TASK run on MgNb₂S₄ (space group #58) finished: calculated bandgap energy = 0.9 eV
PBEsol run on NbCoSi (space group #62) finished: calculated bandgap energy = 0.0 eV
r2SCAN+rVV10 run on TiSi, film with its surfaces parallel to the (010) planes, thickness ≈ 8 Å finished: calculated bandgap energy = 0.0 eV
HSE06 run on Ta₂Co₃Ni₃Al₄ (space group #139) finished: calculated bandgap energy = 0.0 eV